crystal  case  theory  remark  reaction energy per molecule (from the uncoated surface and the gas, negative if favourable) [eV]  reaction energy per area (from the uncoated surface and the gas, negative if favourable) [eV/nm²]  work function of the uncoated surface [eV]
bare Cu(100) surface  ordered monolayer of the carboxylic acid C13H26O2 (R-COOH → RCOO* + ½ H2, R = dodecyl), 5.26 molecules per nm², 2 per cell  rev-vdW-DF2  not checked against measurements  -1.87  -9.8  4.82